Simulation summary

PBE+D3(BJ)+U gives orthorhombic ZnSiN2 (Pna21) a mh* (harmonic average over directions) of 1.236 m_e.